Relaxed structures from a DFT study of these cases:
- a 2-atom W cluster on bare IrO2(110)
- a single W adatom on bare IrO2(110)
- a 3-atom W cluster on bare IrO2(110)
- a 4-atom W cluster on bare IrO2(110)
- a 5-atom W cluster on bare IrO2(110)
- a 6-atom W cluster on bare IrO2(110)

They can include metastable forms and reference structures, such as a clean host or a free molecule. Learned potentials proposed many of the starting structures, and made any amorphous part.

A slab (Ir36O72W, net moment 1.1 μB), relaxed in r2SCAN+rVV10 with the first 36 atoms held:
109
Lattice="11.395 0 0 -4.3741 10.5221 0 0 0 27.2" pbc="T T F"
O 0 0 2
O 8.767 1.754 2
O 6.139 3.507 2
O 3.51 5.261 2
O 0.882 7.015 2
O -1.746 8.768 2
O 2.398 0.748 3.21
Ir 4.383 0.877 3.21
Ir 10.081 0.877 3.21
O 6.369 1.006 3.21
O -0.23 2.501 3.21
Ir 1.755 2.63 3.21
Ir 7.453 2.63 3.21
O 3.741 2.76 3.21
O 8.536 4.255 3.21
Ir -0.873 4.384 3.21
Ir 4.824 4.384 3.21
O 1.112 4.514 3.21
O 5.908 6.008 3.21
Ir 2.196 6.138 3.21
Ir 7.894 6.138 3.21
O -1.516 6.267 3.21
O 3.28 7.762 3.21
Ir -0.432 7.892 3.21
Ir 5.266 7.892 3.21
O 7.251 8.021 3.21
O 0.652 9.516 3.21
Ir -3.06 9.645 3.21
Ir 2.638 9.645 3.21
O 4.623 9.775 3.21
O 0 0 4.419
O 8.767 1.754 4.419
O 6.139 3.507 4.419
O 3.51 5.261 4.419
O 0.882 7.015 4.419
O -1.746 8.768 4.419
O 4.514 1.066 5.128
O 1.884 2.811 5.127
O -0.731 4.599 5.114
O 8.009 6.337 5.123
O 5.4 8.105 5.127
O 2.774 9.848 5.128
O 8.175 3.713 6.249
O 5.544 5.458 6.25
Ir 5.75 0.07 6.349
O 2.034 0.199 6.275
Ir 3.118 1.819 6.344
O -0.598 1.958 6.259
Ir 0.477 3.586 6.333
Ir -2.132 5.334 6.327
Ir 3.56 5.317 6.34
Ir 6.622 7.092 6.341
O 2.92 7.211 6.298
O 0.292 8.969 6.281
Ir 0.05 0.079 6.361
O 6.831 1.698 6.447
Ir 8.815 1.833 6.366
O 4.21 3.437 6.423
Ir 6.19 3.583 6.363
O 1.568 5.203 6.45
Ir 0.934 7.091 6.399
Ir -1.689 8.842 6.366
Ir 4.001 8.84 6.351
O -1.052 6.959 6.456
O 7.713 8.716 6.458
O 5.084 10.469 6.454
O -0.914 4.346 7.521
O 7.841 6.063 7.549
O 4.355 0.825 7.578
O 1.717 2.588 7.558
O 5.196 7.795 7.581
O 2.592 9.57 7.573
O 0.117 0.203 8.305
O 8.884 1.959 8.321
O 6.295 3.679 8.295
O 3.68 5.272 8.283
O -1.594 8.981 8.312
O 0.996 7.251 8.421
O 1.308 4.695 9.403
Ir 7.999 6.339 9.448
Ir 2.565 6.369 9.406
Ir 4.515 1.065 9.486
Ir 10.207 1.094 9.545
O 6.487 1.216 9.549
Ir 1.897 2.766 9.472
O -1.444 6.489 9.503
Ir 5.422 8.136 9.48
O 7.383 8.221 9.461
Ir -2.954 9.849 9.535
Ir 2.763 9.871 9.473
O 4.749 10.003 9.492
O 2.53 0.912 9.629
O -0.101 2.696 9.609
Ir 7.59 2.835 9.563
O 3.86 2.93 9.605
Ir -0.763 4.594 9.551
Ir 4.952 4.58 9.607
Ir -0.391 8.127 9.638
O 8.675 4.469 9.701
O 6.027 6.229 9.669
O 3.452 8.002 9.682
O 0.774 9.713 9.696
O 0.087 0.159 10.701
O 8.884 1.933 10.72
O 6.241 3.706 10.726
O -1.718 8.968 10.741
W 0.918 5.582 11.153
O 0.436 7.309 11.338
O 1.475 4.779 12.55

A slab (Ir36O72W, net moment 1.6 μB), relaxed in r2SCAN+rVV10 with the first 36 atoms held:
109
Lattice="11.395 0 0 -4.3741 10.5221 0 0 0 27.2" pbc="T T F"
O 0 0 2
O 8.767 1.754 2
O 6.139 3.507 2
O 3.51 5.261 2
O 0.882 7.015 2
O -1.746 8.768 2
O 2.398 0.748 3.21
Ir 4.383 0.877 3.21
Ir 10.081 0.877 3.21
O 6.369 1.006 3.21
O -0.23 2.501 3.21
Ir 1.755 2.63 3.21
Ir 7.453 2.63 3.21
O 3.741 2.76 3.21
O 8.536 4.255 3.21
Ir -0.873 4.384 3.21
Ir 4.824 4.384 3.21
O 1.112 4.514 3.21
O 5.908 6.008 3.21
Ir 2.196 6.138 3.21
Ir 7.894 6.138 3.21
O -1.516 6.267 3.21
O 3.28 7.762 3.21
Ir -0.432 7.892 3.21
Ir 5.266 7.892 3.21
O 7.251 8.021 3.21
O 0.652 9.516 3.21
Ir -3.06 9.645 3.21
Ir 2.638 9.645 3.21
O 4.623 9.775 3.21
O 0 0 4.419
O 8.767 1.754 4.419
O 6.139 3.507 4.419
O 3.51 5.261 4.419
O 0.882 7.015 4.419
O -1.746 8.768 4.419
O 4.472 0.992 5.124
O 1.893 2.827 5.113
O -0.775 4.539 5.124
O 8.006 6.319 5.127
O 5.378 8.069 5.128
O 2.754 9.82 5.127
Ir 0.039 0.029 6.34
Ir 5.726 0.045 6.344
O 2.013 0.187 6.285
Ir 3.097 1.81 6.334
O -0.59 1.921 6.303
Ir 0.487 3.551 6.332
O 8.155 3.683 6.286
Ir -2.157 5.308 6.342
O 5.522 5.428 6.313
Ir 6.603 7.051 6.346
O 2.888 7.189 6.299
Ir 3.976 8.807 6.348
O 0.257 8.95 6.317
O 6.811 1.666 6.408
Ir 8.802 1.802 6.359
O 4.188 3.421 6.421
Ir 6.174 3.546 6.376
O 1.547 5.189 6.411
Ir 3.536 5.306 6.372
O -1.086 6.936 6.443
Ir 0.901 7.069 6.37
O 7.687 8.674 6.4
Ir -1.733 8.824 6.376
O 5.068 10.429 6.438
O 1.826 2.705 7.54
O -0.945 4.272 7.54
O 4.329 0.818 7.566
O 7.835 6.046 7.569
O 5.2 7.801 7.567
O 2.59 9.59 7.565
O 8.716 1.878 8.323
O 3.551 5.356 8.336
O 0.916 7.142 8.326
O -4.322 10.507 8.287
O 6.168 3.572 8.364
O -1.764 8.878 8.352
Ir 10.09 0.906 9.323
O -0.211 2.676 9.323
Ir 4.449 1.054 9.481
Ir -0.833 4.621 9.457
Ir 7.943 6.316 9.481
O 3.324 7.896 9.534
Ir 5.318 8.01 9.484
O 0.711 9.693 9.547
Ir 2.687 9.794 9.48
O 2.484 0.901 9.615
Ir 1.786 2.783 9.619
Ir 7.513 2.838 9.609
Ir 4.872 4.53 9.591
O 8.594 4.45 9.584
O 1.153 4.69 9.556
O 5.966 6.134 9.55
Ir 2.251 6.287 9.553
Ir -0.356 8.071 9.567
O 4.669 9.862 9.64
O 6.439 1.162 9.653
O 3.768 2.905 9.728
O -1.464 6.45 9.656
O 7.295 8.163 9.71
Ir -2.949 9.789 9.668
O 3.569 5.441 10.73
O 0.965 7.195 10.717
O 6.222 3.704 10.766
O -1.628 8.946 10.78
O 9.249 2.03 10.873
W -0.132 1.95 11.141
O 0.551 0.323 11.402

A slab (Ir36O72W, net moment 1 μB), relaxed in r2SCAN+rVV10 with the first 36 atoms held:
109
Lattice="11.395 0 0 -4.3741 10.5221 0 0 0 27.2" pbc="T T F"
O 0 0 2
O 8.767 1.754 2
O 6.139 3.507 2
O 3.51 5.261 2
O 0.882 7.015 2
O -1.746 8.768 2
O 2.398 0.748 3.21
Ir 4.383 0.877 3.21
Ir 10.081 0.877 3.21
O 6.369 1.006 3.21
O -0.23 2.501 3.21
Ir 1.755 2.63 3.21
Ir 7.453 2.63 3.21
O 3.741 2.76 3.21
O 8.536 4.255 3.21
Ir -0.873 4.384 3.21
Ir 4.824 4.384 3.21
O 1.112 4.514 3.21
O 5.908 6.008 3.21
Ir 2.196 6.138 3.21
Ir 7.894 6.138 3.21
O -1.516 6.267 3.21
O 3.28 7.762 3.21
Ir -0.432 7.892 3.21
Ir 5.266 7.892 3.21
O 7.251 8.021 3.21
O 0.652 9.516 3.21
Ir -3.06 9.645 3.21
Ir 2.638 9.645 3.21
O 4.623 9.775 3.21
O 0 0 4.419
O 8.767 1.754 4.419
O 6.139 3.507 4.419
O 3.51 5.261 4.419
O 0.882 7.015 4.419
O -1.746 8.768 4.419
O 4.521 1.074 5.128
O 1.889 2.816 5.126
O -0.724 4.609 5.113
O 8.011 6.34 5.122
O 5.405 8.113 5.127
O 2.779 9.855 5.128
O 8.171 3.708 6.247
O 5.541 5.453 6.248
Ir 5.746 0.063 6.349
O 2.031 0.194 6.271
Ir 3.115 1.813 6.344
O -0.601 1.953 6.255
Ir 0.474 3.58 6.332
Ir -2.137 5.327 6.326
Ir 3.557 5.311 6.339
Ir 6.617 7.087 6.34
O 2.915 7.205 6.296
O 0.29 8.963 6.28
Ir 0.045 0.073 6.36
O 6.827 1.69 6.443
Ir 8.811 1.828 6.365
O 4.205 3.429 6.42
Ir 6.186 3.576 6.363
O 1.564 5.195 6.446
Ir 0.93 7.084 6.397
Ir -1.692 8.836 6.366
Ir 3.997 8.834 6.351
O 5.079 10.464 6.449
O -1.057 6.952 6.451
O 7.71 8.709 6.451
O -0.921 4.336 7.521
O 7.829 6.047 7.548
O 4.341 0.804 7.578
O 1.702 2.565 7.558
O 5.184 7.778 7.581
O 2.58 9.552 7.573
O 0.109 0.191 8.303
O 8.877 1.947 8.32
O 6.284 3.669 8.295
O 3.673 5.255 8.283
O -1.604 8.966 8.312
O 0.986 7.238 8.425
O 1.299 4.68 9.394
Ir 7.991 6.325 9.446
Ir 2.559 6.355 9.396
O 7.375 8.208 9.45
Ir 4.506 1.051 9.485
Ir 10.197 1.079 9.543
O 6.478 1.203 9.542
Ir 1.888 2.751 9.472
Ir -0.771 4.58 9.55
O -1.452 6.475 9.501
Ir 5.414 8.123 9.479
Ir -2.963 9.834 9.531
Ir 2.754 9.857 9.471
O 4.739 9.991 9.482
O 2.521 0.896 9.627
O -0.111 2.681 9.605
Ir 7.58 2.821 9.559
O 3.85 2.916 9.608
Ir 4.944 4.566 9.611
Ir -0.402 8.113 9.639
O 8.666 4.455 9.7
O 6.019 6.217 9.672
O 3.442 7.987 9.684
O 0.764 9.699 9.695
O 0.077 0.142 10.697
O 8.873 1.917 10.718
O 6.233 3.693 10.727
O -1.73 8.951 10.74
W 0.915 5.57 11.144
O 0.429 7.294 11.338
O 1.478 4.765 12.537

A slab (Ir36O72W), relaxed in RPBE with the first 36 atoms held:
109
Lattice="11.395 0 0 -4.3741 10.5221 0 0 0 27.2" pbc="T T F"
O 0 0 2
O 8.767 1.754 2
O 6.139 3.507 2
O 3.51 5.261 2
O 0.882 7.015 2
O -1.746 8.768 2
O 2.398 0.748 3.21
Ir 4.383 0.877 3.21
Ir 10.081 0.877 3.21
O 6.369 1.006 3.21
O -0.23 2.501 3.21
Ir 1.755 2.63 3.21
Ir 7.453 2.63 3.21
O 3.741 2.76 3.21
O 8.536 4.255 3.21
Ir -0.873 4.384 3.21
Ir 4.824 4.384 3.21
O 1.112 4.514 3.21
O 5.908 6.008 3.21
Ir 2.196 6.138 3.21
Ir 7.894 6.138 3.21
O -1.516 6.267 3.21
O 3.28 7.762 3.21
Ir -0.432 7.892 3.21
Ir 5.266 7.892 3.21
O 7.251 8.021 3.21
O 0.652 9.516 3.21
Ir -3.06 9.645 3.21
Ir 2.638 9.645 3.21
O 4.623 9.775 3.21
O 0 0 4.419
O 8.767 1.754 4.419
O 6.139 3.507 4.419
O 3.51 5.261 4.419
O 0.882 7.015 4.419
O -1.746 8.768 4.419
O 4.484 0.996 5.183
O 1.869 2.778 5.172
O -0.782 4.527 5.161
O 7.952 6.266 5.171
O 5.368 8.065 5.187
O 2.747 9.81 5.192
Ir 0.021 0.026 6.42
Ir 5.721 0.031 6.447
O 2.009 0.172 6.386
Ir 3.09 1.793 6.43
O -0.613 1.924 6.387
Ir 0.469 3.542 6.417
Ir 6.171 3.53 6.449
O 8.163 3.669 6.398
O 1.55 5.166 6.45
Ir -2.16 5.295 6.402
Ir 3.533 5.287 6.442
O 5.519 5.419 6.399
O -1.089 6.921 6.443
Ir 0.9 7.047 6.437
Ir 6.59 7.047 6.431
O 2.888 7.176 6.392
Ir -1.728 8.803 6.441
Ir 3.965 8.799 6.448
O 0.261 8.934 6.385
O 6.805 1.649 6.495
Ir 8.791 1.781 6.461
O 4.183 3.403 6.48
O 7.683 8.664 6.475
O 5.052 10.419 6.506
O -0.825 4.503 7.63
O 4.332 0.825 7.714
O 1.818 2.701 7.662
O 7.858 6.075 7.677
O 5.224 7.829 7.708
O 2.59 9.58 7.719
O -1.706 8.772 8.427
O -4.34 10.489 8.422
O 8.727 1.762 8.475
O 6.14 3.496 8.485
O 3.535 5.297 8.464
O 0.9 7.071 8.458
O -0.175 2.564 9.326
Ir 7.943 6.216 9.645
Ir 10.218 0.846 9.681
Ir 4.405 0.965 9.7
O 5.957 6.059 9.712
Ir 2.234 6.219 9.735
Ir 5.299 7.945 9.678
Ir -0.391 7.977 9.75
Ir -3.04 9.732 9.743
Ir 2.692 9.73 9.695
Ir 1.766 2.705 9.831
Ir 7.476 2.732 9.759
O 8.568 4.34 9.758
Ir 4.851 4.449 9.77
Ir -0.837 4.458 9.754
O 1.162 4.602 9.782
O 3.316 7.837 9.756
O 7.274 8.084 9.827
O 0.689 9.607 9.752
O 2.408 0.826 9.855
O 6.406 1.077 9.879
O -1.487 6.335 9.935
O 3.746 2.817 9.995
O 4.689 9.801 9.98
O 3.562 5.38 10.941
O 0.943 7.122 10.929
O -1.728 8.874 10.931
O 6.198 3.614 10.958
O 9.124 1.971 11.123
W -0.542 2.728 11.493
O -0.297 3.066 13.159

A slab (Ir36O72W, net moment 0.7 μB), relaxed in PBEsol with the first 36 atoms held:
109
Lattice="11.395 0 0 -4.3741 10.5221 0 0 0 27.2" pbc="T T F"
O 0 0 2
O 8.767 1.754 2
O 6.139 3.507 2
O 3.51 5.261 2
O 0.882 7.015 2
O -1.746 8.768 2
O 2.398 0.748 3.21
Ir 4.383 0.877 3.21
Ir 10.081 0.877 3.21
O 6.369 1.006 3.21
O -0.23 2.501 3.21
Ir 1.755 2.63 3.21
Ir 7.453 2.63 3.21
O 3.741 2.76 3.21
O 8.536 4.255 3.21
Ir -0.873 4.384 3.21
Ir 4.824 4.384 3.21
O 1.112 4.514 3.21
O 5.908 6.008 3.21
Ir 2.196 6.138 3.21
Ir 7.894 6.138 3.21
O -1.516 6.267 3.21
O 3.28 7.762 3.21
Ir -0.432 7.892 3.21
Ir 5.266 7.892 3.21
O 7.251 8.021 3.21
O 0.652 9.516 3.21
Ir -3.06 9.645 3.21
Ir 2.638 9.645 3.21
O 4.623 9.775 3.21
O 0 0 4.419
O 8.767 1.754 4.419
O 6.139 3.507 4.419
O 3.51 5.261 4.419
O 0.882 7.015 4.419
O -1.746 8.768 4.419
O 4.503 1.038 5.133
O 1.901 2.838 5.125
O -0.748 4.579 5.135
O 8.014 6.331 5.138
O 5.389 8.084 5.139
O 2.767 9.838 5.136
Ir 0.041 0.034 6.342
Ir 5.729 0.047 6.342
O 2.016 0.189 6.28
Ir 3.102 1.811 6.333
O -0.593 1.926 6.3
Ir 0.486 3.556 6.333
O 8.157 3.685 6.28
Ir -2.155 5.312 6.343
O 5.523 5.43 6.309
Ir 6.604 7.054 6.347
O 2.889 7.189 6.292
Ir 3.977 8.809 6.348
O 0.257 8.952 6.312
O 6.813 1.671 6.411
Ir 8.8 1.805 6.362
O 4.191 3.426 6.43
Ir 6.176 3.549 6.377
O 1.551 5.193 6.418
Ir 3.538 5.309 6.374
Ir 0.902 7.072 6.371
O 7.689 8.679 6.408
Ir -1.733 8.828 6.379
O -1.084 6.942 6.453
O 5.07 10.433 6.451
O 1.823 2.697 7.54
O -0.937 4.291 7.535
O 4.336 0.82 7.558
O 7.833 6.046 7.565
O 5.196 7.797 7.563
O 2.589 9.583 7.558
O 8.694 1.853 8.315
O 3.555 5.357 8.34
O 0.915 7.141 8.33
O -4.316 10.51 8.287
O 6.17 3.572 8.364
O -1.771 8.872 8.358
Ir 10.104 0.902 9.329
O -0.212 2.677 9.316
Ir 4.451 1.049 9.488
Ir -0.834 4.609 9.479
Ir 7.946 6.315 9.491
Ir 5.321 8.011 9.493
Ir 2.692 9.792 9.485
O 2.494 0.9 9.643
Ir 1.784 2.771 9.616
Ir 7.518 2.83 9.603
Ir 4.874 4.525 9.589
O 8.598 4.451 9.611
O 1.147 4.677 9.573
O 5.971 6.14 9.583
Ir 2.25 6.281 9.553
O 3.329 7.899 9.565
Ir -0.36 8.064 9.568
O 0.719 9.693 9.579
O 4.674 9.857 9.648
O 6.439 1.151 9.666
O 3.767 2.892 9.746
O -1.469 6.439 9.682
O 7.291 8.159 9.728
Ir -2.955 9.793 9.678
O 3.566 5.43 10.723
O 0.959 7.182 10.711
O 6.22 3.69 10.755
O -1.631 8.939 10.774
O 9.25 2.036 10.868
W -0.133 1.95 11.131
O 0.61 0.35 11.427

A slab (Ir36O72W2), relaxed in r2SCAN+rVV10 with the first 36 atoms held:
110
Lattice="11.395 0 0 -4.3741 10.5221 0 0 0 27.2" pbc="T T F"
O 0 0 2
O 8.767 1.754 2
O 6.139 3.507 2
O 3.51 5.261 2
O 0.882 7.015 2
O -1.746 8.768 2
O 2.398 0.748 3.21
Ir 4.383 0.877 3.21
Ir 10.081 0.877 3.21
O 6.369 1.006 3.21
O -0.23 2.501 3.21
Ir 1.755 2.63 3.21
Ir 7.453 2.63 3.21
O 3.741 2.76 3.21
O 8.536 4.255 3.21
Ir -0.873 4.384 3.21
Ir 4.824 4.384 3.21
O 1.112 4.514 3.21
O 5.908 6.008 3.21
Ir 2.196 6.138 3.21
Ir 7.894 6.138 3.21
O -1.516 6.267 3.21
O 3.28 7.762 3.21
Ir -0.432 7.892 3.21
Ir 5.266 7.892 3.21
O 7.251 8.021 3.21
O 0.652 9.516 3.21
Ir -3.06 9.645 3.21
Ir 2.638 9.645 3.21
O 4.623 9.775 3.21
O 0 0 4.419
O 8.767 1.754 4.419
O 6.139 3.507 4.419
O 3.51 5.261 4.419
O 0.882 7.015 4.419
O -1.746 8.768 4.419
O 4.454 0.922 5.127
O 1.844 2.737 5.119
O -0.803 4.498 5.112
O 7.929 6.263 5.116
O 5.325 8.019 5.135
O 2.713 9.74 5.139
O 2.012 0.166 6.318
Ir 3.102 1.783 6.327
O -0.618 1.913 6.307
Ir 0.467 3.537 6.32
O 8.145 3.669 6.284
Ir -2.178 5.3 6.301
O 5.523 5.419 6.319
Ir 6.588 7.056 6.347
O 2.887 7.181 6.339
O 0.264 8.929 6.337
Ir 0.025 0.029 6.364
Ir 5.728 0.023 6.362
O 6.806 1.649 6.381
Ir 8.786 1.783 6.358
O 4.182 3.405 6.4
Ir 6.168 3.532 6.369
O 1.548 5.167 6.398
Ir 3.539 5.296 6.356
O -1.089 6.92 6.411
Ir 0.903 7.05 6.39
O 7.683 8.673 6.413
Ir -1.724 8.807 6.377
Ir 3.971 8.802 6.376
O 5.058 10.423 6.426
O 1.795 2.609 7.524
O -0.942 4.374 7.487
O 7.838 6.063 7.537
O 4.362 0.848 7.574
O 5.24 7.854 7.605
O 2.623 9.627 7.618
O 0.043 0.022 8.322
O 8.747 1.785 8.315
O 6.19 3.499 8.325
O 3.646 5.391 8.316
O 0.945 7.168 8.354
O -1.684 8.886 8.368
O -0.191 2.605 9.285
O 1.182 4.627 9.273
Ir 7.933 6.29 9.448
Ir 10.096 0.919 9.459
Ir 4.467 1.004 9.5
Ir -0.861 4.534 9.47
Ir 5.334 8.024 9.538
Ir 1.83 2.752 9.564
Ir 7.512 2.782 9.588
O 8.574 4.412 9.597
Ir 4.876 4.527 9.57
O 5.97 6.137 9.598
Ir 2.392 6.206 9.551
O -1.499 6.394 9.564
Ir -0.401 7.99 9.608
O 7.325 8.164 9.614
Ir 2.693 9.735 9.555
Ir -2.943 9.796 9.612
O 2.506 0.888 9.687
O 6.442 1.113 9.654
O 3.8 2.894 9.655
O 0.706 9.623 9.675
O 3.379 7.856 9.797
O 4.66 9.858 9.773
O 6.204 3.665 10.74
O -1.686 8.88 10.786
O 0.157 0.526 10.919
O 9.176 2.122 10.898
O 0.827 6.728 10.89
W 0.924 4.793 11.23
W -0.285 2.436 11.251
O 0.332 3.6 12.634

A slab (Ir36O72W2), relaxed in r2SCAN+rVV10 with the first 36 atoms held:
110
Lattice="11.395 0 0 -4.3741 10.5221 0 0 0 27.2" pbc="T T F"
O 0 0 2
O 8.767 1.754 2
O 6.139 3.507 2
O 3.51 5.261 2
O 0.882 7.015 2
O -1.746 8.768 2
O 2.398 0.748 3.21
Ir 4.383 0.877 3.21
Ir 10.081 0.877 3.21
O 6.369 1.006 3.21
O -0.23 2.501 3.21
Ir 1.755 2.63 3.21
Ir 7.453 2.63 3.21
O 3.741 2.76 3.21
O 8.536 4.255 3.21
Ir -0.873 4.384 3.21
Ir 4.824 4.384 3.21
O 1.112 4.514 3.21
O 5.908 6.008 3.21
Ir 2.196 6.138 3.21
Ir 7.894 6.138 3.21
O -1.516 6.267 3.21
O 3.28 7.762 3.21
Ir -0.432 7.892 3.21
Ir 5.266 7.892 3.21
O 7.251 8.021 3.21
O 0.652 9.516 3.21
Ir -3.06 9.645 3.21
Ir 2.638 9.645 3.21
O 4.623 9.775 3.21
O 0 0 4.419
O 8.767 1.754 4.419
O 6.139 3.507 4.419
O 3.51 5.261 4.419
O 0.882 7.015 4.419
O -1.746 8.768 4.419
O 4.467 1.026 5.112
O 1.801 2.766 5.124
O -0.767 4.57 5.137
O 8.024 6.308 5.137
O 5.373 7.984 5.124
O 2.743 9.78 5.112
Ir 5.726 0.042 6.315
O 2.013 0.175 6.301
Ir 3.087 1.802 6.317
O -0.616 1.927 6.304
O 8.154 3.682 6.309
O 5.526 5.432 6.304
O 2.899 7.187 6.301
Ir 3.989 8.803 6.317
O 0.268 8.941 6.3
Ir 0.03 0.043 6.377
O 6.811 1.669 6.384
Ir 8.801 1.797 6.359
O 4.172 3.422 6.405
Ir 0.456 3.556 6.356
Ir 6.165 3.556 6.359
O 1.552 5.171 6.428
Ir -2.158 5.304 6.373
Ir 3.538 5.305 6.377
O -1.075 6.928 6.445
Ir 6.619 7.047 6.356
Ir 0.912 7.051 6.366
O 7.689 8.679 6.427
Ir -1.724 8.81 6.366
O 5.068 10.427 6.405
O 4.35 0.9 7.499
O 2.672 9.624 7.5
O 1.699 2.548 7.564
O -0.915 4.319 7.61
O 7.85 6.075 7.61
O 5.211 7.808 7.564
O 8.9 1.892 8.311
O 6.215 3.683 8.311
O 0.931 7.028 8.322
O -1.752 8.819 8.322
O 0.058 0.084 8.367
O 3.566 5.347 8.367
O 6.439 1.112 9.217
O 0.716 9.612 9.24
Ir 4.411 1.007 9.541
Ir 1.794 2.76 9.485
Ir 7.566 2.8 9.455
Ir -0.807 4.493 9.543
Ir 7.969 6.241 9.543
Ir -0.405 7.931 9.467
Ir 5.37 7.977 9.485
Ir 2.747 9.721 9.541
O 2.455 0.894 9.649
Ir 10.142 0.939 9.605
O 3.766 2.861 9.614
Ir 4.858 4.464 9.605
O 1.175 4.632 9.64
Ir 2.304 6.266 9.611
O 3.394 7.871 9.649
O 7.336 8.124 9.64
Ir -2.984 9.794 9.611
O 4.706 9.837 9.614
O -0.178 2.599 9.663
O 5.979 6.095 9.663
O -1.461 6.349 9.737
O 8.617 4.376 9.751
O 0.061 0.096 10.787
O 8.486 1.615 10.85
O 6.118 3.194 10.85
O 3.575 5.354 10.787
O 1.054 7.551 10.869
O -1.317 9.133 10.869
W 6.48 1.173 11.172
W 0.674 9.548 11.189

A slab (Ir36O72W2, net moment 0.7 μB), relaxed in r2SCAN+rVV10 with the first 36 atoms held:
110
Lattice="11.395 0 0 -4.3741 10.5221 0 0 0 27.2" pbc="T T F"
O 0 0 2
O 8.767 1.754 2
O 6.139 3.507 2
O 3.51 5.261 2
O 0.882 7.015 2
O -1.746 8.768 2
O 2.398 0.748 3.21
Ir 4.383 0.877 3.21
Ir 10.081 0.877 3.21
O 6.369 1.006 3.21
O -0.23 2.501 3.21
Ir 1.755 2.63 3.21
Ir 7.453 2.63 3.21
O 3.741 2.76 3.21
O 8.536 4.255 3.21
Ir -0.873 4.384 3.21
Ir 4.824 4.384 3.21
O 1.112 4.514 3.21
O 5.908 6.008 3.21
Ir 2.196 6.138 3.21
Ir 7.894 6.138 3.21
O -1.516 6.267 3.21
O 3.28 7.762 3.21
Ir -0.432 7.892 3.21
Ir 5.266 7.892 3.21
O 7.251 8.021 3.21
O 0.652 9.516 3.21
Ir -3.06 9.645 3.21
Ir 2.638 9.645 3.21
O 4.623 9.775 3.21
O 0 0 4.419
O 8.767 1.754 4.419
O 6.139 3.507 4.419
O 3.51 5.261 4.419
O 0.882 7.015 4.419
O -1.746 8.768 4.419
O 4.245 0.696 5.137
O 1.642 2.434 5.137
O -0.927 4.234 5.123
O 7.796 5.968 5.112
O 5.146 7.735 5.112
O 2.52 9.537 5.123
O 6.745 1.574 6.298
O 4.117 3.324 6.303
O 1.492 5.079 6.298
Ir 9.185 5.203 6.315
O -1.137 6.831 6.294
Ir 6.545 6.963 6.314
O 7.628 8.586 6.294
Ir 3.907 8.725 6.315
O 4.998 10.34 6.294
Ir 3.035 1.702 6.373
Ir 8.733 1.7 6.377
O -0.675 1.835 6.435
Ir 0.421 3.449 6.356
Ir 6.107 3.45 6.358
O 8.099 3.584 6.412
Ir 3.47 5.209 6.358
O 5.46 5.337 6.391
Ir 0.846 6.963 6.377
O 2.829 7.101 6.412
Ir -1.774 8.718 6.367
O 0.208 8.85 6.434
Ir 1.277 10.481 6.356
Ir 6.985 10.476 6.367
O 1.951 0.078 6.452
O 7.927 6.109 7.499
O 5.226 7.911 7.499
O 4.424 0.935 7.609
O 1.793 2.69 7.609
O -0.817 4.464 7.562
O 2.69 9.728 7.562
O 6.051 3.313 8.31
O 3.365 5.105 8.31
O -1.752 8.7 8.323
O 6.96 10.49 8.323
O 8.7 1.649 8.366
O 0.812 6.913 8.366
O 5.825 5.882 9.212
O 7.174 7.905 9.24
Ir 4.295 0.753 9.542
Ir 1.675 2.502 9.542
Ir -0.926 4.234 9.482
Ir 4.698 4.194 9.453
Ir 7.853 5.988 9.537
Ir 5.143 7.796 9.537
Ir 2.519 9.539 9.482
Ir -3.1 9.585 9.468
Ir 9.96 0.728 9.61
O -0.306 2.363 9.638
Ir 7.405 2.53 9.603
O 8.496 4.134 9.611
O -1.587 6.1 9.65
Ir 2.122 6.055 9.603
Ir -0.522 7.722 9.61
O 3.184 7.679 9.61
O 0.554 9.392 9.638
O 4.496 9.645 9.649
O 2.33 0.646 9.738
O 6.285 0.899 9.661
O 3.647 2.619 9.748
O 1.046 4.395 9.661
O 8.688 1.64 10.785
O 6.145 3.796 10.845
O 3.775 5.377 10.845
O 0.808 6.898 10.785
O -2.188 8.383 10.867
O 6.835 9.966 10.867
W 5.785 5.824 11.168
W 7.214 7.965 11.188
